compound & space group & case & method & result \\
\hline
Sc4Rh2PtGa & R-3m & Al substituting for Ga, 1 in 4 & r²SCAN & substitution energy 0.4 eV \\
monoclinic CaCu3Si2Ge2O12 & C2/m, no. 12 & - & B3LYP & Voigt–Reuss–Hill shear modulus 152.2 GPa; Hill-averaged Young's modulus 376.2 GPa; largest single-site spin moment (m_max) 0.726 Bohr magnetons; alloy formation enthalpy from the Im-3 parent compounds CaCu3Ge4O12 and CaCu3Si4O12 8.281 meV/atom; Poisson's ratio ν_H in the Hill approximation 0.236; polycrystalline P-wave velocity 8.786 km/s \\
trigonal Ta4W5 & P-3m1, no. 164 & - & PET-OMAD-S (machine-learned potential) & Voigt–Reuss–Hill shear modulus 77.02 GPa; Hill-averaged Young's modulus 208.5 GPa; elastic tensor component C11 339.9 GPa; elastic tensor component C12 187.9 GPa; elastic tensor component C13 185.5 GPa; elastic tensor component C33 339.7 GPa \\
triclinic KHSe3(001) surface & P-1, no. 2 & 12.6 Å film & GGA-PBEsol & separation of the film's two opposite outermost atomic planes 11.59 angstrom; shortest interatomic contact 1.487 angstrom \\